First-principles data

When Hf2TaW3 (P-3m1, No. 164) is calculated with r2SCAN meta-GGA, the formation energy is 0.14 eV/atom.
We ran r2SCAN meta-GGA on TiSi2P4 (R3m, No. 160) and found that its formation energy is -0.42 eV/atom.
When Ba3In2WO9 (P-3m1, No. 164) is calculated with r2SCAN meta-GGA, the formation energy is -2.61 eV/atom.
When Ga3SiCN3 (Pm, No. 6) is calculated with r2SCAN meta-GGA, the formation energy is -0.59 eV/atom.
When HoScRe3Os (P63mc) is calculated with r2SCAN meta-GGA, the formation energy is -0.35 eV/atom.
When Mg2ZnO3 (Immm, No. 71) is calculated with r2SCAN meta-GGA, the formation energy is -2.52 eV/atom.
When La2GaO2Cl (P4/nmm, No. 129) is calculated with r2SCAN+rVV10, the formation energy is -2.88 eV/atom.
We ran r2SCAN meta-GGA on Pr2PdSnO7 (Imma, No. 74) and found that its formation energy is -2.38 eV/atom.
When LiVO2(OH)2 (C2/c, No. 15) is calculated with r2SCAN+rVV10, the formation energy is -1.99 eV/atom.
We ran r2SCAN meta-GGA on Cs2Th2O5 (C2/m, No. 12) and found that its formation energy is -3.12 eV/atom.
When Ni4PtB3 (I4/mcm, No. 140) is calculated with r2SCAN meta-GGA, the formation energy is -0.11 eV/atom.
We ran r2SCAN meta-GGA on Ca2BeWO6 (Fm-3m, No. 225) and found that its formation energy is -2.81 eV/atom.